DFT results

| Formula | Case | Functional | Remark | Result |
|---|---|---|---|---|
| amorphous Si3N4 with 4.3 NH2 and 4.3 NH per nm² | reaction N-H* + SiMe2(nBu)(NMe2) → N-SiMe2(nBu)* + HNMe2 (SiMe2(nBu)(NMe2) = butyl(dimethylamino)dimethylsilane), 2.33 nm² cell, gas at 10 Pa | transition-state theory on r2SCAN+rVV10 | this method missed its lab check on sticking probabilities; its edge-sharing tetrahedra may be unusually reactive; one patch of a glass that a learned potential made; the slab has a lower form | Arrhenius activation energy of the reaction from the adsorbed state (250 °C) 1.39 eV; log10 of the prefactor of the reaction from the adsorbed state in s⁻¹ (250 °C) 11.3; log10 of the rate constant of the reaction from the adsorbed state in s⁻¹ (250 °C) -2.1; log10 of the reverse rate constant in s⁻¹ (250 °C) -3.6; log10 of the reaction probability per collision (250 °C) -14.0 |
| amorphous SiO₂ with 4.1×10¹⁴ OH/cm² | reaction [C4H9O3P]H* + MoO2Cl2 → [C4H9O3P]MoO2Cl* + HCl at a full inhibitor layer of butylphosphonic acid (bound by BuPO3H2 + OH* → PC4H10O3* + H2O; 3.4 per nm²), 1.45 nm² cell, gas at 10 Pa | transition-state theory on HSE06-D3(BJ)//r2SCAN+rVV10 | not checked against measurements; one patch of a glass that a learned potential made; the slab has a lower form; with estimated vibrations | Arrhenius activation energy of the reaction from the adsorbed state (400 °C) 0.49 eV; log10 of the rate constant of the reaction from the adsorbed state in s⁻¹ (400 °C) 9.6; log10 of the reaction probability per collision (400 °C) -2.0 |
| bare Ru(0001) surface | reaction RuO4 → RuO3* + O* at a full inhibitor layer of pivalic acid (bound by tBuCOOH → C5H9O2* + ½ H2; 3.8 per nm²), 1.57 nm² cell, gas at 10 Pa | transition-state theory on rev-vdW-DF2//r2SCAN+rVV10 | not checked against measurements; from a constrained structure, not a true saddle; its electronic state is in doubt; the inhibitors move aside, over an unknown barrier; with estimated vibrations | Arrhenius activation energy of the reaction from the adsorbed state (250 °C) 0.08 eV; log10 of the rate constant of the reaction from the adsorbed state in s⁻¹ (250 °C) 12.4; log10 of the reverse rate constant in s⁻¹ (250 °C) 4.0; log10 of the reaction probability per collision (250 °C) 0.0 |
| bare W(110) surface | reaction Ru(tmm)(CO)3 → Ru(tmm)(CO)2* + CO* (Ru(tmm)(CO)3 = tricarbonyl(trimethylenemethane)ruthenium) at a full inhibitor layer of butanal (bound by butanal → C4H7O* + ½ H2; 4.0 per nm²), less one molecule per cell,, 1.48 nm² cell, gas at 10 Pa | transition-state theory on optB88-vdW//r2SCAN+rVV10 | not checked against measurements; from a constrained structure, not a true saddle; the inhibitors move aside, over an unknown barrier; the rate leaves out the wait in a deeper state, so may be far too fast; the top may be a constrained point on the way into the layer; with estimated vibrations | Arrhenius activation energy of the reaction from the adsorbed state (250 °C) 1.61 eV; log10 of the rate constant of the reaction from the adsorbed state in s⁻¹ (250 °C) -2.0; log10 of the reverse rate constant in s⁻¹ (250 °C) -13.2; log10 of the reaction probability per collision (250 °C) -11.2 |
| bare TiN(100) | reaction RuCp2 → C10H9Ru* + H* (by C-H scission, with the H going to the surface's N; RuCp2 = bis(cyclopentadienyl)ruthenium) at a full inhibitor layer of ethanol (bound by EtOH → C2H5O* + ½ H2; 6.7 per nm²), less one molecule per cell,, 1.78 nm² cell, gas at 10 Pa | transition-state theory on r2SCAN+rVV10 | not checked against measurements; a lower path may exist; its electronic state is in doubt; with estimated vibrations | Arrhenius activation energy of the reaction from the adsorbed state (250 °C) 2.24 eV; log10 of the prefactor of the reaction from the adsorbed state in s⁻¹ (250 °C) 12.8; log10 of the rate constant of the reaction from the adsorbed state in s⁻¹ (250 °C) -8.8; log10 of the forward rate per site in s⁻¹, ignoring the reverse reaction (250 °C) -14.7 |
| amorphous Al₂O₃ with 7.2×10¹⁴ OH/cm² | reaction O-H* + SiMe2(nOct)(NMe2) → O-SiMe2(nOct)* + HNMe2 (SiMe2(nOct)(NMe2) = (dimethylamino)dimethyl(octyl)silane), 2.22 nm² cell, gas at 10 Pa | transition-state theory on r2SCAN+rVV10 | this method missed its lab check on sticking probabilities; a lower path may exist; crowded by its periodic images; one patch of a glass that a learned potential made; the slab has a lower form | Arrhenius activation energy of the reaction from the adsorbed state (250 °C) 1.18 eV; log10 of the prefactor of the reaction from the adsorbed state in s⁻¹ (250 °C) 13.1; log10 of the rate constant of the reaction from the adsorbed state in s⁻¹ (250 °C) 1.7 |